Simulation summary

- ordered In$_{0.625}$Ga$_{0.375}$As$_{0.625}$Sb$_{0.375}$ in R3m, #160, (0001) biaxial strain, ε$_∥$ = +2.4%, ε$_⊥$ = 0: PBEsol E$_{strain}$ 11.42 meV/atom, half-trace of the in-plane stress tensor (compression negative) 2.593 GPa
- Pd$_5$Co$_3$ in P4/mmm, #123, -3% (001) biaxial strain: PBEsol (remark: doubtful) E$_{strain}$ 21.66 meV/atom
- GaIn4As2Sb3 in I-4m2, +3% uniaxial strain along [100]: r2SCAN E$_{strain}$ 5.526 meV/atom, axial stress under uniaxial loading (tensile positive) 1.911 GPa
- D024 Pt$_3$Ti, (0001) biaxial strain, ε$_∥$ = +2%, ε$_⊥$ = 0: MEAM (force field) E$_{strain}$ 20.14 meV/atom, half-trace of the in-plane stress tensor (compression negative) 9.915 GPa